First-principles data

PBEsol run on Al3Lu in Pm-3m, N-vacancy pair (N_i–V_Al) (remark: not checked against measurements) finished: E_f − E_f,min for N sites, Al-rich limit bounded by zero native defect formation energy = 1.25 eV, E_f − E_f,min for N sites, Lu-rich limit bounded by zero native defect formation energy = 0.20 eV, E_f − E_f,min for N sites at mid-range chemical potentials = 0.66 eV
PBEsol run on ZrSi2 in Cmcm, N-vacancy pair (N_i–V_Zr) (remark: not checked against measurements) finished: E_f − E_f,min for N sites, Zr-rich limit bounded by zero native defect formation energy = 3.10 eV, E_f − E_f,min for N sites, Si-rich limit bounded by zero native defect formation energy = 0.00 eV, E_f − E_f,min for N sites at mid-range chemical potentials = 0.49 eV